{"compound": "ordered WS0.5Se1.5", "space_group": "P3m1", "system": "-1.5% uniaxial strain along [1-100], other dimensions held", "method": "vdW-DF-C09", "orientationally averaged effective hole mass (harmonic average) [m_0]": 0.814, "strain energy [meV/atom]": 2.933, "axial stress under uniaxial loading (tensile positive) [GPa]": -3.272}
{"compound": "MoSSe", "space_group": "P-6m2", "system": "-1.5% biaxial strain in the (0001) plane", "method": "DFT (LDA)", "orientationally averaged effective hole mass (harmonic average) [m_0]": 0.928, "strain energy [meV/atom]": 7.187, "mean in-plane stress (negative in compression) [GPa]": -4.207}
{"compound": "BiAlO3", "space_group": "R-3c", "method": "DFT (r2SCAN)", "orientationally averaged effective hole mass (harmonic average) [m_0]": 1.043}
{"compound": "TiSn3S8", "space_group": "R-3m", "method": "DFT (r2SCAN)", "orientationally averaged effective hole mass (harmonic average) [m_0]": 0.981}
{"compound": "Ag2SeBr6", "space_group": "Fm-3m", "method": "DFT-PBEsol", "orientationally averaged effective hole mass (harmonic average) [m_0]": 0.899}
{"compound": "ordered W0.75Mo0.25Te2", "space_group": "P-6m2", "system": "+3% biaxial strain in the (0001) plane", "method": "vdW-DF-cx", "orientationally averaged effective hole mass (harmonic average) [m_0]": 1.059}
{"compound": "ordered GaSe0.75S0.25", "space_group": "P3m1", "system": "-3% biaxial strain in the (0001) plane", "method": "r2SCAN+rVV10", "orientationally averaged effective hole mass (harmonic average) [m_0]": 0.401}
{"compound": "ordered LiTa0.5Nb0.5O3", "space_group": "R-3", "method": "mBJ", "orientationally averaged effective hole mass (harmonic average) [m_0]": 2.093}
{"compound": "LaScO3", "space_group": "P3m1", "method": "DFT (LDA)", "orientationally averaged effective hole mass (harmonic average) [m_0]": 2.047}
{"compound": "InAlO3", "space_group": "R3c", "method": "DFT-PBEsol", "orientationally averaged effective hole mass (harmonic average) [m_0]": 2.713, "GH [GPa]": 101.3, "aggregate Young's modulus Y (VRH) [GPa]": 256.2, "elastic modulus C11 [GPa]": 375.1, "elastic modulus C12 [GPa]": 155.4}
{"compound": "ZnSb2TiS6", "space_group": "R3", "method": "PBEsol+U", "orientationally averaged effective hole mass (harmonic average) [m_0]": 0.603}
{"compound": "ordered Zr0.5Ti0.5O2", "space_group": "Cm", "method": "DFT (LDA)", "orientationally averaged effective hole mass (harmonic average) [m_0]": 1.662}
{"compound": "ordered MoS1.5Se0.25Te0.25", "space_group": "Pm", "system": "at 2 GPa", "method": "PBE+D3(BJ)", "orientationally averaged effective hole mass (harmonic average) [m_0]": 0.777}
{"compound": "ordered ZnS0.5Se0.25Te0.25", "space_group": "P3m1", "method": "DFT-PBEsol", "remark": "doubtful: the gap is so narrow that the bands may be inverted", "orientationally averaged effective hole mass (harmonic average) [m_0]": 0.256}
{"compound": "Mg2CdWSe6", "space_group": "Imm2", "method": "DFT (r2SCAN)", "orientationally averaged effective hole mass (harmonic average) [m_0]": 0.479}
{"compound": "Ga2AlN3", "space_group": "P63mc", "method": "PW91", "orientationally averaged effective hole mass (harmonic average) [m_0]": 0.588}
{"compound": "ordered Hf0.5Zr0.5Se2", "space_group": "P21/m", "system": "-1% uniaxial strain along [100]", "method": "GLLB-SC", "remark": "doubtful", "orientationally averaged effective hole mass (harmonic average) [m_0]": 0.530}
{"compound": "ordered Ge0.5Si0.5O2", "space_group": "Cmmm", "system": "at 3 GPa", "method": "DFT (LDA)", "orientationally averaged effective hole mass (harmonic average) [m_0]": 1.232}
{"compound": "ordered W0.25Mo0.75S1.25Se0.75", "space_group": "Cm", "method": "GFN1-xTB (tight binding)", "orientationally averaged effective hole mass (harmonic average) [m_0]": 1.427}
{"compound": "ordered Si0.5Sn0.25Ge0.25O2", "space_group": "Cmm2", "method": "DFT-PBEsol", "orientationally averaged effective hole mass (harmonic average) [m_0]": 1.366}
{"compound": "ordered W0.5Mo0.5S2", "space_group": "R3m", "system": "+2.4% biaxial strain in the (0001) plane, other dimensions held", "method": "DFT (LDA)", "orientationally averaged effective hole mass (harmonic average) [m_0]": 0.571}
{"compound": "Cd2ZnSeTe2", "space_group": "Imm2", "system": "+6.75% shear strain between [010] and [001]", "method": "DFT-PBE", "orientationally averaged effective hole mass (harmonic average) [m_0]": 0.377, "strain energy [meV/atom]": 8.416, "shear stress τ [GPa]": 1.224}
{"compound": "ordered SrHf0.5Ti0.5O3", "space_group": "Pmm2", "system": "+3% biaxial strain in the (010) plane, other dimensions held", "method": "r2SCAN+rVV10", "remark": "doubtful", "orientationally averaged effective hole mass (harmonic average) [m_0]": 1.401}
{"compound": "ordered Ga0.75Al0.25Sb0.25As0.75", "space_group": "Pm", "method": "DFT (LDA)", "remark": "doubtful: the gap is so narrow that the bands may be inverted", "orientationally averaged effective hole mass (harmonic average) [m_0]": 0.054}
{"compound": "ordered Sn0.5Ge0.5Se0.5Te0.5", "space_group": "R3m", "method": "DFT-PBE", "orientationally averaged effective hole mass (harmonic average) [m_0]": 0.168, "GH [GPa]": 20.94, "aggregate Young's modulus Y (VRH) [GPa]": 51.58, "elastic modulus C11 [GPa]": 78.47, "elastic modulus C12 [GPa]": 19.71}
{"compound": "GeSi4C5", "space_group": "I-4", "system": "-3% uniaxial strain along [110]", "method": "DFT-PBE", "orientationally averaged effective hole mass (harmonic average) [m_0]": 0.487}
{"compound": "ordered In0.75Al0.25N", "space_group": "C2/m", "method": "DFT (LDA)", "orientationally averaged effective hole mass (harmonic average) [m_0]": 0.854}
{"compound": "defect chalcopyrite HgGa2Se4", "system": "-2% biaxial strain in the (001) plane", "method": "DFT (r2SCAN)", "orientationally averaged effective hole mass (harmonic average) [m_0]": 0.285, "strain energy [meV/atom]": 3.139, "mean in-plane stress (negative in compression) [GPa]": -0.938}
{"compound": "Li2N2S3O3", "space_group": "C2", "system": "-1% uniaxial strain along [100]", "method": "PBE+D3", "remark": "doubtful: the gap is so narrow that the bands may be inverted", "orientationally averaged effective hole mass (harmonic average) [m_0]": 1.765}
{"compound": "AlB2N3", "space_group": "Cm", "system": "+2.4% biaxial strain in the (001) plane", "method": "DFT (LDA)", "orientationally averaged effective hole mass (harmonic average) [m_0]": 1.032, "strain energy [meV/atom]": 20.57, "mean in-plane stress (negative in compression) [GPa]": 15.95}
{"compound": "MnH2O2", "space_group": "P-3m1", "system": "on the lattice of MgH2O2", "method": "r2SCAN+rVV10", "remark": "doubtful", "orientationally averaged effective hole mass (harmonic average) [m_0]": 1.529}
{"compound": "ordered In0.5Ga0.5S", "space_group": "R3m", "method": "PBE+D3", "orientationally averaged effective hole mass (harmonic average) [m_0]": 0.303}